With DFT-HSE06, we obtain for triclinic C10H8CoN8O2(100) surface (P-1) (terminated by half a layer of O2H2 over half a layer of H, CNH2 (out of C2N2H2), half a layer of C, H, CN (out of C2N2H2), half a layer of H, H, half a layer of O2H2 and N, from the bulk band edges) an EA of 3.5 eV.
With r2SCAN+rVV10, we obtain for triclinic C20H24N2O14Rb2(001) surface (P-1) (terminated by H over HO2, from the bulk band edges) an EA of 4.0 eV.